Relaxed structures from a DFT study of an O vacancy near the interface of SiO2 on relaxed Si0.75Ge0.25(001)

They can include metastable forms and reference structures, such as a clean host or a free molecule. Learned potentials proposed many of the starting structures, and made any amorphous part.

A periodic cell (Ge24H4O71Si112), relaxed in HSE06:
211
Lattice="10.9898 0 0 0 10.9898 0 0.0872 0.6446 30.3031" pbc="T T T"
H 2.689 8.387 0.071
O 10.508 5.403 0.153
O 10.87 0.377 0.338
O 3.506 10.981 0.369
O 5.257 9.142 0.477
Ge 6.592 1.223 0.561
Ge 1.681 7.353 0.561
Si 4.666 4.731 0.701
Si 6.543 6.285 0.746
Si 0.921 1.553 0.784
Si 9.824 10.2 0.81
Si 9.451 4.416 0.884
Si 2.711 0.428 1.771
Si 5.748 8.242 1.759
Si 5.561 2.925 1.941
Si 2.846 5.722 1.888
Si 0.072 8.513 1.953
Si 8.177 0.223 2.077
Si 10.809 3.006 2.147
Si 8.161 5.667 2.292
Si 4.183 7.113 3.249
Si 1.518 9.852 3.234
Si 4.116 1.623 3.264
Si 1.425 4.349 3.265
Si 9.656 7.155 3.341
Si 6.923 9.677 3.301
Si 9.52 1.586 3.47
Si 6.888 4.16 3.489
Ge 5.476 0.127 4.612
Si 2.835 8.477 4.647
Ge 0.048 0.164 4.669
Si 2.777 2.979 4.664
Ge 0.033 5.702 4.68
Ge 5.473 5.656 4.702
Si 8.318 8.46 4.748
Si 8.26 2.917 4.89
Ge 6.858 1.489 6.143
Ge 1.426 1.589 6.084
Si 4.107 4.296 6.117
Si 9.667 4.321 6.139
Ge 6.928 7.046 6.098
Ge 1.446 7.102 6.077
Si 4.143 9.792 6.092
Si 9.672 9.799 6.125
Si 2.8 0.174 7.466
Si 0.04 2.947 7.484
Si 5.487 2.925 7.482
Si 2.779 5.677 7.481
Si 8.299 5.668 7.499
Si 0.04 8.439 7.492
Si 5.524 8.441 7.457
Si 8.301 11.14 7.5
Si 4.135 1.56 8.844
Si 9.656 1.565 8.828
Si 1.425 4.287 8.836
Si 6.924 4.265 8.821
Si 4.154 7.066 8.812
Si 9.644 7.063 8.843
Si 1.444 9.786 8.838
Si 6.921 9.77 8.828
Si 2.801 2.941 10.207
Si 8.313 2.928 10.197
Ge 11.003 5.635 10.211
Ge 5.518 5.653 10.184
Si 2.818 8.422 10.207
Si 8.276 8.43 10.199
Ge 0.047 11.161 10.218
Ge 5.536 11.156 10.213
Ge 1.458 1.581 11.649
Ge 6.955 1.577 11.63
Si 4.149 4.285 11.598
Si 9.642 4.253 11.627
Ge 1.445 7.016 11.605
Ge 6.914 7.048 11.615
Si 4.175 9.763 11.608
Si 9.636 9.765 11.574
Si 10.98 8.377 12.911
Si 0.049 2.954 13.036
Si 5.554 2.996 12.974
Si 2.797 5.599 13.013
Si 8.29 5.636 12.971
Si 5.502 8.399 13.012
Si 2.859 11.141 12.985
Si 8.339 11.139 12.98
Si 1.387 9.73 14.19
Si 4.261 1.576 14.304
Si 9.668 1.566 14.35
Si 9.679 6.963 14.313
Si 6.992 9.717 14.296
Si 6.882 4.386 14.383
Si 4.081 7.029 14.365
Si 1.45 4.262 14.456
Si 8.303 2.999 15.643
Ge 5.689 11.146 15.649
Si 2.838 2.809 15.749
Si 2.629 8.37 15.652
Si 8.369 8.361 15.665
Ge 0.084 11.102 15.656
Ge 5.485 5.791 15.835
Ge 0.083 5.715 15.859
Ge 3.764 10.129 16.715
Si 2.024 0.805 16.836
Si 10.152 9.297 16.899
Si 7.116 1.551 16.992
Si 4.197 4.206 17.105
Si 0.891 7.64 17.137
Ge 9.769 4.111 17.197
Si 6.933 7.241 17.167
H 10.774 3.039 17.642
O 8.345 0.926 17.909
O 7.61 6.131 18.132
O 3.242 5.017 18.215
O 6.374 8.393 18.209
H 3.973 9.752 18.174
Si 5.462 2.571 18.258
O 9.729 9.74 18.432
O 1.835 0.673 18.497
O 4.339 1.438 18.651
O 1.091 7.499 18.803
Si 8.764 5.375 18.965
Si 8.857 10.934 19.079
Si 2.918 1.448 19.417
O 0.847 5.015 19.416
O 2.294 2.912 19.479
Si 2.359 4.486 19.463
O 9.765 6.492 19.598
O 6.089 3.026 19.677
Si 6.517 9.047 19.684
O 7.519 10.305 19.733
Si 0.374 6.499 19.899
O 9.786 0.732 20.158
O 8.059 4.637 20.226
O 5.059 9.552 20.206
Si 6.609 4.128 20.71
O 5.516 5.317 20.742
O 7.058 7.963 20.775
O 3.168 0.965 20.922
O 2.936 4.947 20.89
O 3.861 7.349 20.922
Si 4.157 5.842 21.411
Si 4.273 8.825 21.426
Si 10.294 0.545 21.686
O 2.95 9.593 21.907
O 0.889 11.293 21.912
O 6.735 3.416 22.131
Si 2.479 11.13 22.116
O 9.526 10.248 22.231
Si 0.469 6.637 22.359
Si 6.783 7.915 22.372
O 10.433 7.865 22.543
O 9.832 1.796 22.589
O 5.355 8.654 22.635
O 6.763 6.388 22.872
O 4.138 5.755 23.022
O 10.741 5.342 23.06
O 7.916 8.614 23.248
Si 9.474 8.97 23.178
O 1.815 6.874 23.267
O 3.008 0.61 23.566
Si 6.444 3.007 23.652
O 5.085 2.17 23.786
O 7.633 2.03 24.112
Si 9.238 2.004 24.081
Si 3.065 6.285 24.122
Si 7.002 5.862 24.388
O 6.396 4.369 24.53
Si 9.992 5 24.456
Si 3.955 1.39 24.625
O 9.794 3.416 24.583
O 8.595 5.794 24.58
O 9.951 9.233 24.678
O 9.659 0.833 25.092
O 2.705 5.033 25.062
O 3.746 7.408 25.075
O 3.039 2.479 25.372
O 6.319 6.911 25.417
Si 10.162 10.433 25.707
O 10.838 5.423 25.761
O 4.628 11.444 25.767
O 0.758 10.536 25.98
Si 3.127 3.896 26.12
Si 4.985 7.522 26.129
O 5.129 9.053 26.626
O 4.568 4.12 26.815
O 9.409 10.057 27.096
Si 4.483 10.474 27.065
Si 10.553 5.227 27.334
O 2.132 3.907 27.364
O 2.914 10.321 27.402
Si 1.424 10.884 27.408
O 4.745 6.634 27.461
O 1.255 1.47 27.634
O 9.054 5.721 27.707
O 10.673 3.675 27.839
Si 5.088 5.131 27.965
O 6.666 4.81 28.084
O 0.656 6.165 28.084
Si 1.112 2.973 28.165
Si 10.03 9.64 28.531
O 5.119 11.056 28.455
O 0.597 10.111 28.558
Si 7.918 5.495 28.829
O 10.081 8.07 28.847
O 4.42 4.955 29.431
Si 0.253 7.055 29.375
O 7.358 6.86 29.54
H 7.408 2.407 29.641
O 1.463 2.994 29.734
O 9.199 10.349 29.716
O 8.529 4.525 29.995
Si 5.069 11.227 30.093

A periodic cell (Ge48H8O143Si224, charge +2), relaxed in HSE06:
423
Lattice="10.9898 10.9898 0 -10.9898 10.9898 0 0.0872 0.6446 30.3031" pbc="T T T"
H 2.686 8.32 0.024
O -0.49 5.322 0.137
H -8.279 8.346 0.067
O -0.425 16.313 0.173
O -0.058 0.373 0.339
O -0.09 11.327 0.303
O -5.682 9.094 0.443
O 5.29 9.103 0.426
O 3.506 10.92 0.413
Ge 1.683 7.298 0.549
O -7.479 10.896 0.451
Ge -4.408 12.192 0.551
Ge 6.592 12.193 0.561
Ge 1.697 18.315 0.571
Si 4.672 4.712 0.748
Si -1.152 10.161 0.737
Si 4.662 15.699 0.74
Si -4.429 6.245 0.777
Si 9.865 10.205 0.803
Si 0.936 12.492 0.823
Si -4.43 17.242 0.771
Si 0.991 1.506 0.89
Si -1.497 15.363 0.93
Si -1.516 4.368 0.954
Si 5.759 8.231 1.74
Si -5.229 8.217 1.756
Si 2.715 11.374 1.808
Si 2.848 5.699 1.908
Si 0.069 8.483 1.92
Si -8.249 11.346 1.861
Si 2.844 16.688 1.909
Si -2.799 11.177 2.026
Si -5.421 13.886 1.956
Si 5.566 13.89 1.953
Si 0.084 19.488 1.951
Si 8.198 11.207 2.063
Si -0.148 2.976 2.195
Si -0.162 13.948 2.181
Si -2.807 5.651 2.322
Si -2.799 16.639 2.302
Si -6.808 7.105 3.243
Si 4.182 7.117 3.235
Si 1.508 9.813 3.228
Si 1.439 4.335 3.293
Si -1.326 7.151 3.343
Si -4.048 9.661 3.279
Si 6.939 9.668 3.277
Si -9.469 9.804 3.268
Si -6.856 12.595 3.294
Si 4.115 12.597 3.273
Si 1.43 15.312 3.279
Si -1.326 18.139 3.341
Si -1.471 1.57 3.483
Si -1.483 12.535 3.458
Si -4.089 15.133 3.483
Si 6.894 15.13 3.493
Si 2.831 8.46 4.646
Ge -5.487 11.101 4.611
Ge 5.489 11.106 4.599
Ge 0.054 0.149 4.67
Si 2.789 2.967 4.681
Ge -5.511 5.653 4.688
Ge 0.037 5.698 4.681
Ge 5.479 5.655 4.677
Si -8.147 8.447 4.664
Si -2.669 8.454 4.744
Si 8.317 8.453 4.74
Ge 0.047 11.131 4.657
Si 2.783 13.956 4.674
Ge 0.036 16.68 4.675
Si -2.729 2.905 4.896
Si -2.73 13.88 4.878
Ge 1.423 1.581 6.081
Si -1.326 4.319 6.128
Si 4.117 4.303 6.103
Ge -4.065 7.042 6.086
Ge 6.923 7.039 6.08
Ge 1.444 7.098 6.073
Si -6.84 9.786 6.078
Si -1.319 9.794 6.114
Si 4.141 9.789 6.07
Si 9.671 9.794 6.111
Ge -4.129 12.469 6.142
Ge 6.854 12.471 6.136
Ge 1.416 12.567 6.07
Si -1.329 15.295 6.115
Si 4.112 15.29 6.103
Ge 1.446 18.078 6.072
Si -5.469 8.44 7.446
Si 5.516 8.44 7.435
Si 2.796 11.161 7.449
Si 0.036 2.948 7.471
Si -2.696 5.667 7.485
Si 2.781 5.678 7.465
Si 0.035 8.439 7.48
Si -2.684 11.137 7.49
Si 8.305 11.139 7.482
Si -8.187 11.157 7.451
Si -5.502 13.917 7.464
Si 0.032 13.933 7.466
Si 5.487 13.92 7.463
Si -2.697 16.646 7.473
Si 2.783 16.668 7.468
Si 0.039 19.428 7.471
Si -1.342 1.571 8.808
Si 1.424 4.293 8.809
Si -6.843 7.075 8.798
Si -1.357 7.072 8.82
Si 4.144 7.072 8.791
Si -9.55 9.786 8.816
Si -4.074 9.774 8.805
Si 1.434 9.79 8.818
Si 6.92 9.77 8.792
Si -6.861 12.556 8.816
Si -1.342 12.559 8.813
Si 4.124 12.563 8.812
Si -4.072 15.252 8.803
Si 1.416 15.29 8.8
Si 6.918 15.259 8.804
Si -1.351 18.052 8.799
Si -2.713 19.417 10.15
Si -2.686 2.933 10.179
Ge 0.007 5.647 10.175
Si -8.185 8.43 10.191
Si -2.727 8.436 10.176
Si 2.806 8.431 10.183
Ge -5.455 11.172 10.181
Ge 0.038 11.166 10.201
Ge 5.538 11.171 10.162
Si -8.197 13.936 10.174
Si -2.684 13.922 10.182
Si 2.788 13.955 10.161
Ge -5.484 16.647 10.156
Ge 0.008 16.644 10.174
Ge 5.511 16.65 10.165
Ge 0.04 22.157 10.19
Si 4.17 9.791 11.549
Si -1.365 20.753 11.528
Si -1.349 4.27 11.589
Ge 1.423 7.028 11.573
Ge -4.091 7.066 11.588
Si -6.827 9.791 11.566
Si -1.386 9.78 11.552
Ge -9.544 12.589 11.608
Ge -4.05 12.578 11.609
Ge 1.439 12.615 11.59
Ge 6.937 12.574 11.598
Si -6.854 15.273 11.564
Si -1.352 15.268 11.582
Si 4.119 15.294 11.562
Ge -4.071 18.043 11.553
Ge 1.419 18.025 11.582
Si -2.714 5.64 12.934
Si -0.028 8.4 12.881
Si 5.517 8.424 12.921
Si 8.322 11.129 12.926
Si -8.137 11.18 12.94
Si 2.869 11.213 12.894
Si 5.519 13.997 12.926
Si -2.708 16.643 12.924
Si -0.026 19.397 12.898
Si 0.033 2.966 12.999
Si 2.767 5.6 12.966
Si -5.51 8.424 12.967
Si -2.675 11.153 12.972
Si -5.446 14.005 12.954
Si 0.039 13.977 12.99
Si 2.763 16.604 12.985
Si 1.37 9.843 14.056
Si 1.378 20.789 14.144
Si 4.123 7.022 14.228
Si -1.377 7.01 14.29
Si -4.053 9.739 14.278
Si 6.968 9.724 14.251
Si 9.66 12.536 14.277
Si -6.742 12.589 14.28
Si -1.345 12.61 14.297
Si 4.245 12.592 14.287
Si -4.111 15.403 14.343
Si 6.826 15.4 14.316
Si -1.342 17.968 14.275
Si 4.04 18.067 14.298
Si 1.454 4.244 14.432
Si 1.426 15.263 14.433
Si 2.709 8.472 15.371
Si 8.186 13.902 15.499
Ge 5.662 11.138 15.623
Ge 0.097 11.191 15.582
Si -2.708 14.014 15.62
Si -2.653 19.373 15.624
Si 2.621 19.434 15.588
Ge 0.099 22.156 15.641
Si -2.692 8.375 15.654
Ge -5.355 11.159 15.652
Si -8.124 13.843 15.746
Si 2.832 13.827 15.742
Ge -0.016 5.655 15.807
Ge 5.485 5.844 15.775
Ge 0.031 16.703 15.82
Ge 5.425 16.815 15.758
Si 0.939 7.876 16.731
Ge 3.723 10.139 16.689
Si -0.893 9.401 16.757
Ge -7.287 10.178 16.756
Si 2.019 11.829 16.833
Si -0.868 20.336 16.807
Si -8.978 11.903 16.874
Si -3.88 12.54 16.948
Si 7.087 12.518 16.989
Si 0.85 18.681 16.967
Ge -1.402 3.927 17.108
Si -4.14 7.22 17.132
Si 6.888 7.295 17.133
Si -6.725 15.238 17.077
Si 4.199 15.239 17.082
Ge -1.272 15.121 17.201
H -0.322 2.935 17.543
H -0.273 14.054 17.664
O -2.656 11.873 17.841
O 8.34 11.965 17.93
O -3.566 6.006 18.058
H 3.898 9.652 18.119
O -3.468 17.132 18.077
O 3.387 5.074 18.242
O -4.635 8.352 18.221
O 6.325 8.423 18.202
H -7.072 9.768 18.208
Si -5.477 13.597 18.237
Si 5.475 13.616 18.243
O 3.287 16.075 18.203
Si 0.222 6.149 18.34
O 1.186 7.446 18.349
O -1.208 9.749 18.34
O -1.268 20.75 18.356
O 1.851 11.683 18.498
O -9.17 11.955 18.538
O -6.61 12.472 18.632
O 1.059 18.594 18.623
O 4.338 12.505 18.656
Si -2.368 5.279 18.835
Si -2.311 16.418 18.939
O 0.891 4.858 19
Si -2.113 10.911 19.009
O -1.188 6.401 19.081
Si 8.863 10.928 19.057
O 0.857 16.109 19.295
Si 2.423 4.589 19.438
Si 2.904 12.527 19.398
O 2.234 13.972 19.367
Si 2.352 15.547 19.417
Si -7.983 12.537 19.477
O -1.269 17.557 19.454
O 6.155 14.088 19.638
Si -4.451 9.011 19.687
Si 6.478 9.084 19.672
O -3.415 10.243 19.699
O 7.531 10.295 19.713
O -4.861 14.082 19.654
Si 0.33 17.593 19.666
O 2.612 3.063 19.791
O -1.196 11.735 20.073
O -5.885 9.534 20.245
O 5.049 9.678 20.19
O 9.791 11.651 20.184
O -2.918 4.736 20.256
O -3.035 15.81 20.265
Si 6.628 15.142 20.744
Si -4.454 15.192 20.729
O 2.644 5.362 20.834
O -3.891 7.918 20.77
O 6.952 7.994 20.791
O -5.667 16.272 20.787
O 5.517 16.301 20.846
O -7.717 11.881 20.91
O 3.165 12.116 20.927
O 2.936 15.928 20.865
O 3.897 7.507 20.986
O 3.88 18.34 20.962
O 0.702 17.879 21.204
Si 4.023 5.974 21.412
Si 4.274 8.997 21.442
Si -6.679 8.816 21.468
Si 4.123 16.826 21.451
Si 10.363 11.242 21.647
Si -0.702 11.546 21.599
O 2.916 9.739 21.872
O -10.028 11.401 21.888
O 0.882 11.514 21.906
O -0.961 20.671 21.859
O -7.984 9.592 21.983
O -1.235 10.087 22.01
Si -8.455 11.138 22.128
Si 2.466 11.283 22.109
O 6.794 14.377 22.14
O -4.294 14.476 22.148
Si -4.149 7.889 22.369
Si 6.753 8.073 22.402
O -0.471 7.699 22.459
O -1.413 12.643 22.531
O -5.564 8.629 22.658
O 5.341 8.847 22.668
O 9.595 12.11 22.765
Si 0.445 17.586 22.767
O -4.125 6.383 22.93
O 3.983 5.794 23.017
O -4.226 17.562 22.984
Si -1.41 8.932 23.061
O 7.908 8.892 23.142
O 4.084 16.752 23.061
Si 0.503 6.737 23.197
O -2.96 8.616 23.177
O -0.058 16.093 23.16
O -0.801 18.48 23.232
Si -1.479 19.917 23.181
O -0.014 5.291 23.418
O -7.977 11.635 23.585
O 2.986 11.67 23.581
O 1.792 17.919 23.596
O 1.902 7.139 23.74
Si 6.418 13.984 23.655
Si -4.61 14.099 23.678
O -5.915 13.181 23.806
O 4.98 13.296 23.779
O -1.384 3.29 24.14
Si 9.057 12.772 24.121
Si -1.831 12.889 24.075
O 7.458 12.859 24.145
O -3.389 13.216 24.223
Si 3.242 6.321 24.334
Si 3.111 17.263 24.259
Si -3.904 5.848 24.443
Si -3.927 16.862 24.419
O -0.802 9.116 24.532
O -4.79 15.489 24.504
Si -0.923 15.74 24.49
O -2.388 16.419 24.467
O -1.075 20.648 24.525
Si -1.052 4.755 24.595
O -0.989 14.138 24.617
O 6.501 15.338 24.551
O -2.292 5.769 24.654
Si -7.034 12.396 24.656
Si 3.952 12.41 24.651
O -1.559 11.569 24.952
O 2.751 5.104 25.232
O 4.068 7.393 25.167
O 2.755 15.985 25.152
O 3.873 18.354 25.172
O -7.939 13.506 25.397
O -4.545 6.9 25.481
O 9.531 12.027 25.46
O 3.037 13.418 25.5
Si -0.81 10.326 25.622
O -4.374 17.93 25.566
O 4.702 11.432 25.714
O -6.379 11.44 25.79
O -0.182 16.272 25.809
Si -0.862 21.559 25.799
O -0.213 4.86 25.936
O 0.736 10.658 25.905
O 0.728 21.666 26.033
Si 3.146 3.882 26.227
Si -5.879 7.507 26.212
Si 3.15 14.851 26.214
Si 5.267 7.543 26.266
O -5.739 9.055 26.657
O 5.299 9.092 26.712
O -6.404 15.102 26.898
O 4.602 15.091 26.869
O -1.537 9.845 26.983
Si 4.533 10.492 27.041
O 9.423 9.926 27.106
Si -6.493 10.434 27.071
O 2.942 10.281 27.243
O -8.061 10.142 27.327
Si 1.458 10.871 27.343
O 2.129 3.85 27.447
Si -0.433 16.136 27.392
Si -0.432 4.954 27.534
Si -9.507 10.808 27.453
O 2.159 14.883 27.455
O 4.884 17.608 27.538
O 4.949 6.631 27.552
O 1.326 12.419 27.709
O -1.932 16.63 27.749
O -1.923 5.503 27.809
O -9.49 12.361 27.834
O -0.289 14.596 27.922
Si -5.836 16.086 28.047
Si 5.118 16.081 28.037
O 0.644 6.034 28.084
O 0.652 17.124 28.085
O -0.245 3.467 28.165
Si 1.154 13.921 28.242
O -4.287 15.666 28.176
O 6.671 15.675 28.193
Si 1.256 2.86 28.356
O 0.642 10.006 28.432
Si -0.915 9.537 28.455
O -5.938 11.058 28.472
O 5.063 11.108 28.455
Si -0.941 20.551 28.555
O 0.626 20.99 28.551
O -0.883 7.978 28.812
Si -3.073 5.372 28.936
Si -3.046 16.401 28.891
O -0.927 18.994 28.92
Si 0.266 6.965 29.367
Si 0.271 17.992 29.401
O -6.571 15.945 29.475
O 4.393 15.933 29.472
O -3.603 6.779 29.574
O -1.725 10.31 29.612
H -3.623 13.376 29.615
H 7.375 13.355 29.615
O -3.626 17.776 29.561
O 9.248 10.347 29.707
O 1.518 13.956 29.802
O 1.688 2.947 29.895
O -2.482 4.43 30.126
Si -5.93 11.193 30.115
Si 5.064 11.211 30.103
O -2.423 15.45 30.057
